{"formula": "Rh(NH2)2F4 + NH3 → Rh(NH2)3F3 + HF (gas-phase protonolysis)", "xc": "r2SCAN-D4//ωB97X-D3(BJ)", "remark": "the same calculation in ωB97M-V missed its lab check on activation energies; spin-contaminated; part of the path wasn't followed, so the barrier may be higher", "enthalpy of activation at 298 K (doublet pathway, from separated reactants) [kJ/mol]": 95.0}
{"formula": "amorphous In-Zn mixed oxide with a molar In-to-Zn ratio of 5:1", "case": "O atom (bonded to 3 In; 2.92 Å from the defect) at an O vacancy holding one H (charge +1; as H on metal; the missing O was bonded to 2 In and 2 Zn; nearest metals Zn at 1.9 Å, In at 2.2 Å, In at 2.3 Å, Zn at 2.7 Å and In at 3.8 Å)", "xc": "r²SCAN", "remark": "such values missed their lab check; a learned potential made the glass", "electric quadrupole coupling constant C_Q of the O-17 nucleus [MHz]": 4.39, "quadrupolar asymmetry parameter η_Q": 0.74}
{"formula": "amorphous Ga-Zn mixed oxide with a molar Ga-to-Zn ratio of 1:1", "case": "Zn atom (bonded to 4 O; 3.40 Å from the defect) at an O vacancy (charge +2; the missing O was bonded to 1 Ga and 2 Zn; nearest metals Zn at 1.9 Å, Ga at 2.4 Å, Zn at 2.4 Å, Ga at 2.7 Å and Zn at 2.8 Å)", "xc": "LAK on r2SCAN geometries", "remark": "such values missed their lab check; a learned potential made the glass", "⁶⁷Zn quadrupole coupling constant (C_Q) [MHz]": -18.9}
{"formula": "Be-doped antipolar orthorhombic Pbca HfO2 with 3.12% Be on the cation sites and 1.56% charge-compensating O vacancies on the O sites", "case": "polar-phase (001) in-plane lattice, ε_∥ = -2%, this phase in its lowest-energy epitaxial orientation, single quasirandom Hf31BeO63 supercell", "xc": "PBEsol", "remark": "not checked against measurements", "shortest edge length of the pseudo-cubic unit cell [angstrom]": 4.932, "b_pc (a_pc ≤ b_pc ≤ c_pc) [angstrom]": 5.125, "longest pseudocubic axis [angstrom]": 5.213}
{"formula": "amorphous In-Ga-Zn oxide (In:Ga:Zn = 1:1:2)", "case": "Zn atom (bonded to 4 O at 1.93 to 1.99 Å), defect-free, quenched sample 7", "xc": "r2SCAN with semicore states", "remark": "such values missed their lab check; a learned potential made the glass", "⁶⁷Zn quadrupole coupling constant (C_Q) [MHz]": 31.2}
{"formula": "AB-type thermal ALD of CoSi2 (A = Co(acac)3, B = SiH2I2) on the Co,Si-terminated CoSi2(110) surface", "case": "doses: 10 Pa for 2 s then 100 Pa for 10 s, with 5 s purges, acac: acetylacetonate", "xc": "a mean-field microkinetic model on RPBE//rev-vdW-DF2 (worse than guessing on published processes)", "remark": "this model missed its lab check; the model has no sink for the precursor's carbon, so any that stays limits growth; no growth of CoSi2; that may be false, as this functional puts deposition too far uphill", "net growth per cycle (GPC) of Co at 100 °C [atoms/nm²]": 0.00, "net growth per cycle (GPC) of Si at 100 °C [atoms/nm²]": 0.00, "net growth per cycle (GPC) of Co at 200 °C [atoms/nm²]": 0.00, "net growth per cycle (GPC) of Si at 200 °C [atoms/nm²]": 0.00, "net growth per cycle (GPC) of Co at 300 °C [atoms/nm²]": 0.00, "net growth per cycle (GPC) of Si at 300 °C [atoms/nm²]": 0.0065}
{"formula": "thermal ALD of RuAl on Al/Ru-terminated RuAl(110) from Ru(EtCp)2, then AlH3(N(CH3)3)", "case": "doses: 10 Pa for 2 s then 100 Pa for 10 s, with 5 s purges", "xc": "a mean-field microkinetic model on rev-vdW-DF2 (worse than guessing on published processes)", "remark": "this model missed its lab check; the model has no sink for the precursor's carbon, so any that stays limits growth; the cycles deposit an excess of the co-reactant's metal; the co-reactant alone keeps depositing its own metal", "net growth per cycle (GPC) of Al at 100 °C [atoms/nm²]": 3.4e+06, "net growth per cycle (GPC) of Ru at 100 °C [atoms/nm²]": 0.00}
{"formula": "aqueous-phase scission of the aluminum–arsenic bond in Al(OH)2(H2O)-AsH2 (a molecular model for AlAs) by HF", "case": "3 additional explicit H₂O, etchant at 1 mol L⁻¹, path starting with binding of the new group at the metal center", "xc": "ωB97M-V/C-PCM//B3LYP-D4", "remark": "this method missed its lab check; includes the metal's uptake of water; the metal may hold too few waters", "relative free energy of the product complex (PC) at 25 °C, with the sum of the isolated reactants set to zero [kJ/mol]": -116.2}
{"formula": "zinc-blende-type GaN alloyed with Ca and Sn at cation fractions of 12.5% and 12.5%, respectively", "case": "fully relaxed, single Ga36Ca6Sn6N48 SQS", "xc": "r2SCAN+rVV10", "volume per cation [Å³]": 24.88}
{"formula": "amorphous InGaZnO4 with 6.9 OH groups/nm²", "case": "surface O atom (bonded to H and Ga, and to Mo of the adsorbate; donating an H bond to O; 1.4 Å below the adsorbate-free surface's top heavy atom) beside the adsorbed product of the step O-MoF5* + H2O → O-MoF4(OH)* + HF (earlier: MoF6 binds at O-H and loses F as HF), adsorption density 0.86 nm⁻²", "xc": "r2SCAN+rVV10", "remark": "one small patch, and a learned potential made the glass; the surface is metastable, as it has a lower form; the product may have lower forms", "oxygen–hydrogen bond length [angstrom]": 0.97, "oxygen–gallium bond length [angstrom]": 2.00, "bond length between surface O and adsorbate Mo [angstrom]": 2.04, "length of the hydrogen bond donated to oxygen, measured between H and the acceptor [angstrom]": 2.27}
{"formula": "substitutional N on an O site near the amorphous HfO2/amorphous InGa3Zn2O8 interface", "case": "within a-HfO2, 1.1 Å beyond interface 1, first shell of 3 Hf", "xc": "HSE06", "remark": "one site in one model", "net spin moment, q = +3 [μ_B]": 0.00, "shortest bond distance from the N atom, to a neighbouring O, charge state +3 [angstrom]": 1.424, "net atomic charge on the N atom from IAO population analysis, charge state +3 [e]": -0.25}
{"formula": "Si(100)-(2×1), with one Br on each dimer atom", "case": "one impact of a neutral 15 eV Ar atom, incident along the normal, aimed at a point 0.1 Å from the middle of the widest gap between the top atoms, on a line that passes 1.90 Å from Si 1.2 Å below the top and 0.15 Å from Si 2.5 Å below the top, slab at 0 K, depths below the host's highest atom, negative above it", "xc": "r2SCAN molecular dynamics", "remark": "the total energy wasn't well conserved; one trajectory, not a mean", "E_kin of the slab at 781.5 fs [eV]": 4.52}
{"formula": "alpha-Al2O3", "sg": "R-3c", "case": "F on O's site next to Zn on Al's site, charge +1, spin 1/2, about C1 symmetry, nucleus: Al with 6 O at 1.83 to 1.99 Å, 1.91 Å from the atom with the most spin", "xc": "DD-PBE0 on HSE06 geometries", "aluminum-27 nuclear quadrupole coupling eQV_zz/h [MHz]": -3.27, "Voronoi atomic spin population ρ [electrons]": -0.008}
{"formula": "cubic iridium", "sg": "Fm-3m, #225", "case": "defect pair of copper and off-center oxygen, each replacing one iridium atom,, 108-site supercell, pair separation 1.92 Å, lattice-site separation 2.72 Å, 2 common host neighbors, O coordinated by 2 Ir", "xc": "RPBE on rescaled r2SCAN geometries", "remark": "the same calculation in r2SCAN missed its lab check on indium's pairs in Cu and Ag; may include binding to the vacancy beside O", "E_b (positive if bound) [eV]": 0.200}
{"formula": "reaction MoH2Cp2(g) + 5 SiH2I2(g) → MoSi2(s) + 2 cyclo[CH(SiI3)CHCHCHCH](g) + SiI4(g) + 6 H2(g)", "xc": "r2SCAN+rVV10//rev-vdW-DF2", "remark": "this method missed its lab check, putting depositions too far uphill", "ZPE-uncorrected reaction energy (electronic energies only) [eV]": -1.76, "reaction free energy at 200 °C with each gas at 1 bar [eV]": -3.13, "reaction free energy at 300 °C with each gas at 1 bar [eV]": -3.38, "reaction free energy at 400 °C with each gas at 1 bar [eV]": -3.64}
{"formula": "cleavage of the Si-N bond in Si(OH)F2-NHSiH3 (Si3N4 cluster model) by aqueous F⁻ in the presence of NH4⁺", "case": "with 3 extra water molecules treated explicitly, 1 mol L⁻¹ preassembled etchant, via an associative pathway", "xc": "r2SCAN-D4/SMD//B3LYP-D4", "remark": "this method missed its lab check; in ωB97M-V/SMD it lies below a neighboring minimum, so is no barrier from that side", "Gibbs energy ΔG of transition state 3 (hydrogen transfer step) with respect to infinitely separated reactants at 25 °C [kJ/mol]": -0.2}